CeAlSn (I4$_{1}$md, #109), -2.4% biaxial strain parallel to (001), zero out-of-plane strain
functional: GGA-PBEsol
spin polarization around the Fermi energy: 80.60 %
maximum spin magnetic moment on a single atom: 0.736 Bohr magnetons
energy difference ΔE with respect to the unstrained lattice: 14.19 meV/atom
⟨σ$_{∥}$⟩ (tension positive): -4.072 GPa

CsAgF$_{3}$ (I4/mcm, #140), +0.8% (001) biaxial strain
functional: WC
calculated electronic band gap: 0.00 eV

SnSi$_{2}$ (I$\bar{4}$m2, #119)
functional: GGA-PBE
a-axis lattice constant: 4.135 Å
cell parameter along the c axis: 17.67 Å
volumetric mass density: 3.846 g/cc
mean nearest-neighbour distance: 2.511 Å

WSi2 (P6/mmm)
functional: GGA-PBE
remark: doubtful
density of states within about 0.2 eV of the Fermi energy: 0.419 states/eV per atom

Sr₂SnRuO₆ (C2/m, no. 12)
functional: r²SCAN
magnetic moment per atom: 0.20 Bohr magnetons per atom

Y$_{4}$MnFe$_{3}$Si$_{4}$ (P$\bar{4}$m2, #115)
functional: GGA-PBE
E$_{form}$: -0.60 eV/atom

B2 IrAl (Pm-3m)
functional: r²SCAN
remark: without LO-TO splitting
highest phonon wavenumber at q = 0 (without LO–TO splitting): 297 1/cm

La$_{2}$Ru$_{3}$Fe$_{3}$Si$_{4}$ (P2/m, #10), -0.5% uniaxial strain parallel to [010]
functional: GGA-PBEsol
magnetic moment per atom: 0.32 Bohr magnetons per atom

FePdNi2 (R3m)
functional: DFT-LDA
density of states within about 0.2 eV of the Fermi energy: 1.222 states/eV per atom
⟨v$_{F}$⟩: 2.633 10⁵ m/s
spin polarization around the Fermi energy: -66.84 %
maximum spin magnetic moment on a single atom: 2.654 Bohr magnetons

LiInOTe (Pmm2, #25), -1.5% (001) biaxial strain
functional: GGA-PBEsol
density of states within about 0.2 eV of the Fermi energy: 0.273 states/eV per atom
⟨v$_{F}$⟩: 4.750 10⁵ m/s
energy difference ΔE with respect to the unstrained lattice: 1.310 meV/atom
⟨σ$_{∥}$⟩ (tension positive): -0.538 GPa

molybdenum diselenide (Pa$\bar{3}$, #205), under 1.5 GPa pressure
functional: DFT-LDA
magnetic moment per atom: 0.52 Bohr magnetons per atom

W2Mo2STe7 (Pm), +2% uniaxial strain along [100]
functional: rev-vdW-DF2
cell volume per atom: 24.9 Å3/atom

SnSiGe$_{2}$ (Cm, #8), Cm-ordered, unlike-pair fraction 44%
functional: GGA-PBEsol
remark: doubtful: it includes the strain energy of another functional's geometry
relative energy taking the Cm atomic ordering with 61% unlike-species pairs as zero: 16.58 meV/atom

ZrTaMo$_{2}$Si$_{4}$ (Pmm2, #25)
functional: RPBE
density of states within about 0.2 eV of the Fermi energy: 0.600 states/eV per atom

W$_{6}$CoCu (Pm$\bar{3}$, #200)
functional: MS2
remark: doubtful: the average over energy may be far from the value at the Fermi level itself, and can even change the other way
density of states within about 0.2 eV of the Fermi energy: 0.729 states/eV per atom

diamond-cubic germanium
functional: DFT-LDA
density of states within about 0.2 eV of the Fermi energy: 0.016 states/eV per atom

h-MgO (P63/mmc)
functional: DFT-LDA
E$_{form}$: -2.98 eV/atom
experimental value: MgO (periclase): formation enthalpy = -143.81 kcal/mol (single crystal, 298.15 K, macrocrystal)

BAlAsBi (R3m, #160)
functional: PET-OMat-S (machine-learned potential)
remark: without LO-TO splitting
highest phonon wavenumber at q = 0 (without LO–TO splitting): 579 1/cm

V4Co7Ge6 (Im-3m)
functional: MACE-MPA-0 (machine-learned potential)
polycrystalline longitudinal elastic wave velocity v$_{l}$: 5.894 km s⁻¹
polycrystalline shear wave velocity: 3.189 km s⁻¹
θ$_{D}$ from elastic constants: 452.8 K

Pb$_{2}$BiNbO$_{6}$ (Pmm2, #25)
functional: DFT-LDA
remark: doubtful
hole conductivity effective mass (directional harmonic mean): 1.496 m_0

CrNbCSi (R3m, #160), -0.8% (0001) biaxial strain
functional: GGA-PBEsol
magnetic moment per atom: 0.07 Bohr magnetons per atom

LiCrS2 (C2/m), +1% uniaxial strain along [001]
functional: r²SCAN
calculated electronic band gap: 1.49 eV

10H-zinc sulfide (P6$_{3}$mc, #186)
functional: SCAN
remark: doubtful: it includes the strain energy of another functional's geometry
E$_{form}$: -0.98 eV/atom
experimental value: ZnS (phase not stated): formation enthalpy = -202.9 kJ/mol, or -1.051 eV/atom (298 K)

TaMo$_{3}$S$_{8}$ (Imm2, #44), -0.75% (010) biaxial strain
functional: rev-vdW-DF2
cell volume per atom: 17.9 Å3/atom

Ba2BiSbO6 (C2/m)
functional: GGA-PBE
structural energy difference relative to the Fm$\bar{3}$m form: -13.48 meV/atom

In$_{5}$GaN$_{6}$ (R3, #146)
functional: rSCAN
hole conductivity effective mass (directional harmonic mean): 0.140 m_0

CaTiO$_{2}$Te (P3m1, #156), shear strain of +2.25% between the [0001] and [1$\bar{1}$00] directions
functional: SevenNet-0 (machine-learned potential)
energy difference ΔE with respect to the unstrained lattice: 1.003 meV/atom
σ$_{shear}$: 0.844 GPa

AlN (Fm-3m), at 3 GPa
functional: vdW-DF-C09
enthalpy relative to the wurtzite phase: 37.30 meV/atom

MoW$_{2}$S$_{9}$ (Cmmm, #65), under 4 GPa pressure
functional: GGA-PBE
cell volume per atom: 26.8 Å3/atom

Al2AsSb (R3m)
functional: GGA-PBEsol
remark: without LO-TO splitting
highest phonon wavenumber at q = 0 (without LO–TO splitting): 356 1/cm

Ba$_{4}$Hf$_{3}$ZrO$_{10}$S$_{2}$ (P4mm, #99), +2% biaxial strain parallel to (001), zero out-of-plane strain
functional: HSE06@PBE
calculated lowest direct bandgap: 3.587 eV

NbTaN$_{2}$ (P$\bar{6}$m2, #187), -0.5% (0001) biaxial strain
functional: GGA-PBE
(0001) out-of-plane strain: 0.271 %